Calculated properties

We ran r2SCAN+rVV10 on PaS6Tl5 (C2/m, monoclinic) and found that its worst-axis ρ_0λ is 59.0 ×10⁻¹⁶ Ω m².

We ran r²SCAN on Ca2Bi2O2Se3 (C2/m) and found that its electric field gradient V_zz at Ca is 3.29 ×10²¹ V/m², its Ca-site field-gradient asymmetry parameter is 0.67, its magnitude of C_Q(Ca) is 3.24 MHz, its highest-frequency Ca NQR line is 0.662 MHz, its electric field gradient V_zz at Bi is -21.9 ×10²¹ V/m² and its Bi-site field-gradient asymmetry parameter is 0.29.